Computed values

| Formula | Symmetry | Case | Theory | Remark | Result |
|---|---|---|---|---|---|
| Ta₂NbMoP₄ | Pm | - | PBE | - | density of states within about 0.2 eV of the Fermi level 0.325 states/eV per atom |
| WRu3O8 | P2/m | - | PBEsol | doubtful: the average over energy may be far from the value at the Fermi level itself, and can even change the other way | density of states within about 0.4 eV of the Fermi level 0.641 states/eV per atom |
| ordered Ge₀.₁Si₀.₉ | Cm | P = 1.5 GPa | Tersoff (force field) | - | volume 20.0 Å³/atom |
| ordered Mg₀.₅Zn₀.₅Se | Pmc2₁ | - | PBE | - | mean electron mass 0.15 m_e |
| RuCo | R-3m | - | PBEsol | - | volume 11.9 Å³/atom |
| AsGa₂AlN₄ | P-4m2 | - | PBE | - | volume 12.7 Å³/atom |
| ScSbSe₂Te | - | atomically thin sheet, +2% in-plane biaxial strain | LDA | - | energy relative to the unstrained cell 5.698 meV/atom; mean in-plane stress, positive in tension 1.749 N/m |
| RuRh | P-3m1 | - | PBE | - | calculated band gap 0.00 eV |
| Sr₂ZrSnO₆ | P4/mbm | - | PBE | - | density 5.712 g/cm³; mean distance to the nearest neighbour 2.193 Å; lattice constant a 5.797 Å; lattice constant c 8.323 Å |
| Pb₂Si₂CGe₃ | Cmm2 | - | LDA | - | density of states within about 0.4 eV of the Fermi level 0.100 states/eV per atom |
| silica | I4₁/amd | -2.4% strain along the [100] axis, no transverse cell relaxation | PBE | - | lowest optical phonon at the zone centre (negative if imaginary) 334.1 cm⁻¹ |
| IrOTe | P3m1 | - | LDA | doubtful: it includes the strain energy of another functional's geometry | energy of formation -0.08 eV/atom |